{"compound": "NbLaBa2O6", "space_group": "I4/m", "system": "-0.8% uniaxial strain parallel to [100]", "method": "DFT-PBEsol", "E_strained − E_unstrained [meV per atom]": 0.385, "uniaxial tensile stress (negative in compression) [GPa]": -0.976}
{"compound": "SrAuZn", "space_group": "Imma", "method": "HISS+SOC", "density of states N(E) averaged over approximately EF ± 0.2 eV [states/eV per atom]": 0.470}